IGZO (InGaZnO4) in No. 10, indium-site tungsten adjacent to zinc-site lithium, Ga and Zn ordered in rows, charge +2, on the In site with 6 O at 2.15 to 2.21 Å
functional: DFT-r2SCAN
remark: such values missed their lab check
O 1s BE(defective) − BE(pristine), initial state only, single atom, 2nd highest value of 3 kinds of site at 3.1 Å from the defect centre: 1.16 eV
initial-state O 1s core-level binding-energy shift relative to the perfect crystal (single atom 3.1 Å from the defect center, highest value among 3 inequivalent sites at that distance): 1.36 eV
initial-state O 1s BE shift vs. pristine bulk (one atom, 3.8 Å from defect center): 0.93 eV
initial-state O 1s BE shift vs. pristine bulk (one atom, 3.9 Å from defect center): 0.31 eV

SiF3N(CH3)2(a) → N(CH3)2(a) + SiF3(a) at the Si-terminated NiSi2(111) surface
functional: harmonic transition-state theory on RPBE//rev-vdW-DF2
log10 of the site-normalized backward rate constant in s⁻¹ at unit coverages, 300 °C: -3.0
log10 of the reaction probability per incident gas molecule at 300 °C: -19.1